Calculated properties

Calculations on Co2Pt4CuAl in Cm, #8 with GGA-PBEsol (remark: without LO-TO splitting) yield a top optical phonon of 349 cm⁻¹.
Calculations on the (10-10) surface plane of Fe2Mo in P6_3/mmc, #194 (4.0 Å film) with GGA-PBEsol yield a work function of 4.5 eV.
Calculations on Sr3Sn2O7 in Cmcm with GGA-PBEsol yield an energy of formation of -2.4 eV per atom.
With HSE, we obtain for the (110) surface plane of Pd8ZnIn2 in C2/m, #12 (3.9 Å film) a density of states within about 0.2 eV of the Fermi level of 0.363 states/eV per atom.
Calculations on the (10-10) surface of Sn2GeSi in P-3m1 (7.3 Å film, hydrogen-capped) with HSE yield an ionization potential of 4.3 eV.
With PET-OMat-S (machine-learned potential), we obtain for the (110) surface plane of Ir2PdGa3 in P4/mmm, #123 (6.2 Å film) a surface energy of 1.2 J/m².
With r²SCAN, we obtain for Mg2In7 in P-31m, #162 a volume of 25 Å³ per atom.
With r²SCAN, we obtain for the (101) surface plane of Ra2TeH2 in I4/mmm, #139 (12.7 Å film) an ionization potential of 2.7 eV.
Calculations on Sc8Cd3Ag in C2/m, #12 with GGA-PBEsol yield a density of states within about 0.4 eV of the Fermi level of 1.390 states/eV per atom and an energy of mixing from Sc2Cd and Sc2Ag in the I4/mmm structure of 10.92 meV/atom.
With GGA-PBEsol, we obtain for Ag_{Mg} in MgYAu2 in P6_3/mmc, #194 (1 in 8) a substitution energy of 0.7 eV.
Calculations on a neutral Se-on-S antisite (site 2 of 2) in a sheet of Pt3TeS4Se (36-atom cell) with r2SCAN+rVV10 (remark: doubtful) yield an electron affinity of 4.0 eV.
With rVV10, we obtain for a 2D slab of 4H-AgI (1 layer) a hole mass (harmonic mean over directions) of 0.555 m_e.
Calculations on Fe5Ga in C2/m, #12 with MACE-MPA-0 (machine-learned potential) yield a shear modulus (Hill average) of 78.10 GPa, a Young's modulus (Hill average) of 204.8 GPa, a highest zone-centre vibration of the computed cell of 272.1 cm⁻¹, a Poisson's ratio (Hill average) of 0.311, a longitudinal speed of sound in a polycrystal of 5.996 km/s and a transverse speed of sound in a polycrystal of 3.139 km/s.
Calculations on the (11-20) surface plane of TiTaNb2C3 in R3m, #160 (7.8 Å film) with r²SCAN yield a calculated band gap of 0.0 eV.
Calculations on Sn substituting for In in LiCd2InTe4 in I-42m (1 in 4) with LDA (remark: doubtful) yield a net spin moment of the cell of 0.002 μB and a largest spin moment on one atom of 0.000 μB.
With BEEF-vdW, we obtain for the (100) surface of MnAu3 in I4/mmm (8.0 Å film) a spin polarisation near the Fermi level of -31.14 % and a largest spin moment on one atom of 4.156 μB.
Calculations on neutral Vac_{Pt} (site 2 of 5) in Mg3Pt12Ag in P4/mmm, #123 (32-atom cell, from the pure elements) with optB88-vdW (remark: doubtful: it includes the strain energy of another functional's geometry) yield a defect formation energy of 1.1 eV.
With HSE12s, we obtain for a (010) film of V3W3Cr2 (about 8 Å thick ({110} on the underlying tetragonal axes), with Nb for the outermost V) a work function of 4.9 eV.
Calculations on neutral Ru_{Sb} in Mg2RuCoSb2 in C2/c, #15 (24-atom cell) with PBEsol+DMFT yield a largest lasting moment of a d shell in the paramagnet of 0.574 μB and a largest instantaneous moment of a d shell of 1.592 μB.
With r²SCAN, we obtain for the (110) surface plane of RhPdNiAl in F-43m, #216 (8.4 Å film) a net moment of 0.3 μB per atom.
With PBEsol+D3(BJ), we obtain for BaCaAg2TeSF2 in Imm2, #44 (remark: doubtful: it includes the strain energy of another functional's geometry) an energy of formation of -2.1 eV per atom.
With HSE, we obtain for the (001) surface plane of ScHfAg in Pnma, #62 (6.0 Å film) (remark: doubtful: it includes the strain energy of another functional's geometry) a surface energy of 2.2 J/m².
With TM, we obtain for Al substituting for B (site 4 of 5) in In2B5N7 in Cm (1 in 15) (remark: doubtful: it includes the strain energy of another functional's geometry) a substitution energy of -0.6 eV.
With GGA-PBEsol, we obtain for the (010) surface of In2MnNiO6 in P21/c (5.3 Å film) (remark: doubtful) a work function of 5.2 eV.